{"compound": "F-terminated Ge(110) (one F per surface Ge atom)", "system": "etch step (*Ge)(*GeF)GeF2 + HF(g) → (*GeF)GeF3 + *GeH (HF breaking the Ge-Ge back bond; once the site has reacted with 1 F2), A_cell = 1.36 nm²", "method": "HSE06-D3(BJ)//r2SCAN+rVV10 with a ωB97M-V cluster correction", "remark": "r2SCAN+rVV10 missed its lab check on barriers", "activation energy from the adsorbed state [eV]": 1.35, "energy of the transition state with respect to the infinitely separated reactants [eV]": 0.97, "reverse activation energy [eV]": 1.35}
{"compound": "amorphous In-Ga-Zn oxide (In:Ga:Zn = 2:1:3)", "system": "O atom (bonded to 1 In and 3 Zn; 3.17 Å from the defect) at an O vacancy holding two H (charge 0; as two H on metals; the missing O was bonded to 3 In and 1 Zn; nearest metals In at 2.0 Å, In at 2.1 Å, Zn at 2.5 Å, In at 2.6 Å and Zn at 3.2 Å)", "method": "LAK on r2SCAN geometries", "remark": "such values missed their lab check; a learned potential made the glass", "nuclear quadrupole coupling constant C_Q of ¹⁷O [MHz]": -2.54}
{"compound": "amorphous Ga-Zn mixed oxide with a molar Ga-to-Zn ratio of 1:2", "system": "O atom (neighbours Ga at 1.82 Å (which has 4 O), Ga at 1.89 Å (4 O), Ga at 1.91 Å (4 O); 2.5 Å from the defect) at an O vacancy (charge +2; the missing O was bonded to 2 Ga and 2 Zn; nearest metals Zn at 2.1 Å, Ga at 2.2 Å, Ga at 2.5 Å, Zn at 2.6 Å and Zn at 3.1 Å), broadened by 1 eV, energy scale aligned to the experimental peak of ZnO", "method": "LAK with a full core hole on r2SCAN geometries", "remark": "not checked against measurements; a learned potential made the glass; includes a lasting rearrangement of the glass", "O K-edge σ_abs at peak 1 of 2 [Mb]": 1.20, "O K-edge XANES peak height (absolute cross section, 2nd of 2 peaks) [Mb]": 0.56}
{"compound": "bare ruthenium (0001) substrate", "system": "band of the antisymmetric deformation of CH3 bonded to C (the lower in wavenumber of 2 such; one mode per cell) at the reacting site after the step AlMe2(OiPr) → AlMe(OiPr)* + Me*, 1.0 nm² per periodic cell", "method": "rev-vdW-DF2", "remark": "such values missed their lab check in r2SCAN+rVV10; the product may have lower forms", "harmonic wavenumber [cm⁻¹]": 1380}
{"compound": "Al substituting for Si at the coincidence interface of Si-terminated CoSi2(111) with β-Si3N4(0001)", "system": "one solute atom per 0.49 nm², matched at 4:1 surface cells, rotated by 0°, Si3N4 strained by -1.2% and -1.2%", "method": "r²SCAN", "remark": "not checked against measurements; an idealized interface, with no sites tried inside the Si3N4; depends on the coverage, as the cell is narrow; the fracture surfaces are metastable; holds only for this coverage, as the guest rebuilds the face; includes a transfer of charge that parted faces wouldn't have", "solute energy on the Si3N4 fracture surface minus that on a substitutional site in bulk CoSi2 [eV]": -0.41}
{"compound": "wurtzite-structured Al0.86Sc0.14N(0001) thin film with titanium (0001) top and bottom electrodes shorted together", "system": "8 cation planes thick, ordered alloy with zigzag chains of the minority cation, hcp Ti strained to the film, single domain, planes numbered from the interface P points away from", "method": "r2SCAN+rVV10", "remark": "not checked against measurements; an interface reacted", "layer-projected DOS at the Fermi energy, cation layer 7 [per eV per cation]": 0.0056, "layer-projected DOS at the Fermi energy, cation layer 8 [per eV per cation]": 0.039}
{"compound": "Mn in place of Al at the 180° domain wall on (11-20) in wurtzite AlN", "system": "the armchair inversion boundary, charge -1, one defect per 107 Å² of wall, wall moving held flat", "method": "r2SCAN+rVV10", "remark": "not checked against measurements; uncorrected for its images' field, which can attract the wall", "easier-direction activation barrier for a domain-wall step across the defect [eV]": 1.942, "E_b (wall step through the defect, harder direction) [eV]": 1.942, "E_a for domain-wall motion past the defect (overall, easy direction) [eV]": 2.143, "overall energy barrier for the domain wall to pass the defect, harder direction [eV]": 2.143}
{"compound": "ZnTe", "space_group": "F-43m", "system": "Cl on Te's site next to P on Te's site, charge 0, Cs symmetry, local vibrational mode: the 2nd highest of 9", "method": "r²SCAN", "kinetic energy distribution (KED) fraction for the P atom in the defect": 0.81, "kinetic energy fraction of the mode localized on the larger contributor of the 2 Zn neighbors at 2.33 Å from the defect P": 0.09, "squared amplitude of the normalised mass-weighted eigenvector on a Zn atom 2.33 Å from the defect P, smaller of 2 such values": 0.09, "angle between ⟨110⟩ and the displacement of the defect P atom [°]": 0}
{"compound": "zinc-blende GaAs", "space_group": "F-43m", "system": "O on As's site next to Sn on Ga's site, charge +1, spin 1/2, about C3v symmetry, nucleus: As with 3 Ga at 2.46 to 2.47 Å and 1 Sn at 2.61 Å, 2.61 Å from the atom with the most spin, mean of 3 alike", "method": "HSE", "remark": "this charge is never the stable one; the isotropic part lacks core polarization; in a test radical the isotropic part was over 25% off the all-electron value", "⁷⁵As isotropic hyperfine coupling constant a_iso [MHz]": 14.5, "axial hyperfine interaction parameter b for ⁷⁵As (where A∥ = a + 2b) [MHz]": 30.9}
{"compound": "a bilayer of PtSSe (S-Pt-Se from the bottom) on GaS in AbbA BaC stacking", "system": "sites lettered from the bottom, anions in capitals, strained to a common lattice", "method": "r2SCAN+rVV10", "remark": "not checked against measurements", "van der Waals gap (distance between facing atomic planes) [angstrom]": 3.107, "electrostatic potential difference (vacuum above minus vacuum below) [mV]": 622.4, "interlayer shear phonon frequency with the layers treated as rigid [cm⁻¹]": 15.3, "rigid-layer LBM frequency [cm⁻¹]": 29.7, "electron transfer from the bottom layer to the top layer [×10¹² cm⁻²]": 3.33}
{"compound": "β-Si3N4(0001) with NH2 and NH coverages of 6.0 and 6.0 nm⁻²", "system": "etch step (*N)ZrF3 + HF(g) + H2O(g) → *NH + H2O(g) + ZrF4(g) (HF breaking the last Zr-N back bond, with H2O as the proton's relay; once the site has reacted with 2 HF; Zr in place of the reacting Si atom; the site also has a dative bond to *NH2), A_cell = 1.50 nm²", "method": "RPBE//r2SCAN+rVV10", "remark": "not checked against measurements", "coadsorption energy E_coads of both reactant molecules (negative = bound) [eV]": -0.67, "overall reaction energy (isolated reactants to isolated products) [eV]": -0.70, "energy change on forming the adsorbed products from the separated reactants [eV]": -1.07, "total desorption energy of the two gaseous products [eV]": 0.37}
{"compound": "regular Si atom (as a self-trapping site) near the interface of HfO2/SiO2 on Si(001) (model 2)", "system": "defect 1.9 Å deep in amorphous SiO2 from its interface (no. 1) with the top surface of (001)-oriented Si, at a site bound to 4 O", "method": "HSE", "remark": "one site in one model; shallow levels aren't counted", "single stable charge state over the full range of E_F in the Si gap [e]": 0.00}
{"compound": "HCO on Ir(111) at an initial Cp coverage of 1.9 nm⁻²", "system": "slab cell with a surface area of 1.61 nm²", "method": "RPBE//rev-vdW-DF2", "remark": "the same calculation in rev-vdW-DF2 missed its lab check on clean surfaces; the layer has a lower arrangement that the search missed; the clean surface's cell may differ in width", "E_ads − E_ads(clean surface), positive if weaker [eV]": 0.17}
{"compound": "w-AlN", "system": "aluminum-site yttrium, total magnetic moment 1 μB for q = +1 and 0 μB for q = 0", "method": "HSE", "total mass-weighted distortion ΔQ (+1/0) [amu^½ Å]": 1.77, "maximum atomic displacement between charge states +1 and 0 [angstrom]": 0.17}
{"compound": "adjacent substitutional rhenium (on the molybdenum site) and oxygen (on the tellurium site) in free-standing monolayer 2H-MoTe2", "method": "HSE", "remark": "a hybrid suits the metal reservoir poorly; a lower bound, as the guest's own compounds aren't counted; not checked against measurements", "formation energy in the neutral charge state (Mo-rich limit, μ_Re from hcp Re, μ_O from O2 gas) [eV]": -0.50, "formation energy in the neutral charge state (Te-rich limit, μ_Re from hcp Re, μ_O from O2 gas) [eV]": -1.00}
{"compound": "reaction Ni(CH2CHCH2)2* → Ni(CH2CHCH2)* + CH2CHCH2* on Ni-terminated δ-Ni2Si(100) (axes b < a < c) precovered with 22.9 Ni per nm²", "system": "slab cell with a surface area of 1.05 nm²", "method": "r2SCAN+rVV10//rev-vdW-DF2", "remark": "the same calculation in rev-vdW-DF2 missed its lab check on clean surfaces' barriers; may include the slab's own magnetism; no saddle, as the path falls straight to the products", "peak energy of the proposed reaction pathway with respect to the gaseous reactant [eV]": -3.69}
{"compound": "amorphous Si2N2O terminated with 1.7 NH2, 3.4 OH and 3.4 NH groups per nm²", "system": "etch step (*NH)2(*O)Si(OH) + HF(g) + HF(g) → (*NH)2SiF(OH) + *OH + HF(g) (HF breaking the Si-O back bond, with a second HF as the proton's relay), Si site with initial bond lengths Si-O 1.62, 1.66 Å and Si-N 1.70, 1.73 Å, breaking the 1.66 Å bond, 1.18 nm² cell", "method": "HSE06-D3(BJ)//r2SCAN+rVV10", "remark": "one patch of a glass that a learned potential made; one site of one small amorphous model; the surface is metastable, as it has a lower form", "calculated band gap of the thin slab before the reaction step, including surface states [eV]": 5.19, "highest occupied level of the slab relative to the vacuum level before reaction [eV]": -6.25, "energy of the lowest unoccupied state of the initial slab, referenced to vacuum [eV]": -1.06, "calculated energy gap E_g of the thin slab with its surface states at the transition state [eV]": 5.26}
{"compound": "bond-breaking step CH3OH* → CH3O* + hydrogen adatom on rhodium (211) with a preadsorbed CO density of 9.4 nm⁻²", "system": "slab cell with a surface area of 1.07 nm²", "method": "r2SCAN+rVV10//rev-vdW-DF2", "remark": "not checked against measurements; the slab's lower magnetic state isn't used", "Δ_rE for separately adsorbed species [eV]": 0.23}
{"compound": "an adatom of F on free-standing monolayer 2H-WTe2", "method": "r2SCAN+rVV10", "remark": "not checked against measurements", "neutral defect formation energy referenced to F2 gas [eV]": -1.35}
{"compound": "VSi2", "space_group": "P6222", "system": "oxygen diffusing interstitially, in the (001) plane, along the fastest axis", "method": "RPBE + harmonic transition-state theory on rescaled r2SCAN geometries and vibrations", "remark": "not checked against measurements; a lower path may have been missed", "log10 of the diffusion coefficient in m²/s at 100 °C": -11.0, "log10 of the diffusion coefficient in m²/s at 400 °C": -9.3, "log10 of the diffusion coefficient in m²/s at 800 °C": -8.5, "activation energy for diffusion from the Arrhenius slope at 400 °C [eV]": 0.28, "base-10 logarithm of the Arrhenius prefactor for diffusion in m²/s at 400 °C": -7.2}
{"compound": "bare Si(111), with adatoms and rest atoms (2×2)", "system": "etch step SF4(g) → F (on 1 Si) + SF3 (on 1 Si) (SF4 breaking its S-F bond), 1.54 nm² cell", "method": "transition-state theory on HSE06-D3(BJ)//r2SCAN+rVV10", "remark": "not checked against measurements", "log10 of the rate of passing over the activation barrier in s⁻¹ per available site, gas reactant at 1 Torr, 25 °C": 4.4, "log10 of the rate of passing over the activation barrier in s⁻¹ per available site, gas reactant at 1 Torr, 250 °C": 2.9, "log10 of the rate of passing over the activation barrier in s⁻¹ per available site, gas reactant at 1 Torr, 600 °C": 2.3, "log10 of the unimolecular rate constant in s⁻¹ at 25 °C, adsorbed state to transition state": 8.6, "log10 of the unimolecular rate constant in s⁻¹ at 250 °C, adsorbed state to transition state": 10.1, "log10 of the unimolecular rate constant in s⁻¹ at 600 °C, adsorbed state to transition state": 10.9}
{"compound": "amorphous In-Zn mixed oxide with a molar In-to-Zn ratio of 1:1", "system": "O atom (bonded to 4 In; 2.96 Å from the defect) at interstitial H (charge +1; as a hydroxyl; nearest metals Zn at 2.5 Å, In at 2.6 Å, In at 2.6 Å, In at 2.7 Å and In at 3.1 Å)", "method": "r²SCAN", "remark": "such values missed their lab check; a learned potential made the glass; includes a lasting rearrangement of the glass", "nuclear quadrupole coupling constant C_Q of ¹⁷O [MHz]": 1.78, "quadrupolar asymmetry": 0.85}
{"compound": "Si2H6 adsorbed on Si-terminated tetragonal MoSi2(112) precovered with 2.4 (CH3)3CN per nm²", "system": "slab cell with a surface area of 1.65 nm²", "method": "rev-vdW-DF2", "net Bader charge of the adsorbate [e]": 0.00, "work function change upon adsorption, ΔΦ [eV]": 0.07, "highest adsorbate normal-mode frequency (harmonic approximation) [cm⁻¹]": 2163}
{"compound": "Mo(110) with a 0.5 ML p(2×1) O overlayer in threefold hollow sites", "system": "reaction MoO2Cl2 → MoO2Cl* + Cl* (dissociative adsorption), in-plane supercell area 1.12 nm²", "method": "r2SCAN+rVV10", "remark": "its electronic state is in doubt; other bonds change too", "QTAIM (Bader) charge of the reacting Cl atom at the transition state [e]": -0.59}
{"compound": "amorphous In-Ga mixed oxide with a molar In-to-Ga ratio of 3:1", "system": "O atom (bonded to 3 In; 3.38 Å from the defect) at an O vacancy holding two H (charge +2; as one H on metal and a hydroxyl; the missing O was bonded to 2 In and 2 Ga; nearest metals Ga at 1.8 Å, In at 2.4 Å, Ga at 2.4 Å, In at 2.4 Å and Ga at 3.4 Å)", "method": "HSE06 on r2SCAN geometries", "remark": "such values missed their lab check; a learned potential made the glass", "nuclear quadrupole coupling constant C_Q of ¹⁷O [MHz]": 5.06}
{"compound": "ferroelectric LiTaO3", "system": "oxygen-site fluorine", "method": "HSE", "remark": "the host's gap is unsure; this method missed its lab check", "trap depth E_c − E_t (+/0) [eV]": 0.23}
{"compound": "gaseous AsMe(NEt2)", "system": "name: (diethylamido)(methyl)arsenic", "method": "ωB97M-V//ωB97X-D3(BJ)", "remark": "not checked against measurements", "adiabatic ionization energy [eV]": 6.20}
{"compound": "bulk CoF2", "space_group": "P42/mnm", "system": "etch reaction CoF2(s) + Hhfac(g) → CoF(hfac)(g) + HF(g)", "method": "rev-vdW-DF2//r2SCAN+rVV10", "remark": "only r2SCAN+rVV10 has a lab check's verdict", "energy change of the overall reaction per etched atom [eV]": 1.60}
{"compound": "the gas-phase dissociative electron attachment e⁻ + BCpMe2 → BCpMe + CH3⁻", "method": "ωB97M-V//ωB97X-D3(BJ)", "remark": "not checked against measurements", "thermodynamic threshold energy at 0 K [eV]": 4.02}
{"compound": "non-crystalline As2Se3", "system": "one CO molecule, static, min.-energy site, 1 cell, d(center–nearest atom) = 2.7 Å in pristine glass, min. contact d(C···As) = 2.76 Å", "method": "r2SCAN+rVV10", "remark": "a learned potential made the glass", "molecular Bader charge [e]": -0.10, "molecular bond length [angstrom]": 1.143, "max. glass-atom displacement [angstrom]": 0.67, "energy cost of deforming the glass [eV]": 0.10}
{"compound": "ferroelectric Pca2_1 Hf0.5Zr0.5O2(111) film sandwiched between Ru(0001) electrodes under short-circuit conditions", "system": "6 cation planes, ordered alloy film, hcp Ru strained in-plane to the film, monodomain with abrupt interfaces, P from cubic fluorite, top electrode's first atomic layer swapped entirely for Pt, up-polarized (toward the top interface)", "method": "PBEsol on r2SCAN+rVV10 geometries", "remark": "the same calculation in HSE06 missed its lab check", "electron Schottky barrier height with polarization pointing away from the interface [eV]": 1.57, "Φ_n (P pointing toward the interface) [eV]": 1.83, "p-type SBH (polarization away from the interface) [eV]": 2.46, "hole barrier Φ_h at the interface with positive bound polarization charge [eV]": 2.20}
{"compound": "InGaZnO4", "space_group": "P2/m", "system": "Mg on Zn's site next to Zn on Ga's site, with its cations ordered, net spin 1 μB at charge 0 and 0 μB at charge -1", "method": "HSE", "trap level E_t − E_v (0/−) [eV]": 0.64, "trap depth E_c − E_t (0/−) [eV]": 2.38}